{"formula": "Cu₅O₁₃TlV₃", "sg": "P1̄, No. 2", "xc": "r2SCAN+U", "remark": "the magnetic order is undecided", "magnetic moment [μ_B/atom]": 0.00}
{"formula": "AgMnO₈P₂", "sg": "C2/m, No. 12", "xc": "r2SCAN+U", "magnetic moment [μ_B/atom]": 0.00}
{"formula": "Hf₅OSn₃", "sg": "P6₃/mcm, No. 193", "xc": "DFT-r2SCAN", "magnetic moment [μ_B/atom]": 0.00}
{"formula": "La5Ni4Cu2In11", "sg": "Cmmm", "xc": "DFT-r2SCAN", "magnetic moment [μ_B/atom]": 0.00}